{"compound": "TiCu2Al", "space_group": "Fm-3m", "system": "+1.6% biaxial strain in the (001) plane, other dimensions held", "method": "PET-OMat-S (machine-learned potential)", "energy relative to the unstrained cell [meV/atom]": 5.868, "mean in-plane stress, positive in tension [GPa]": 4.173}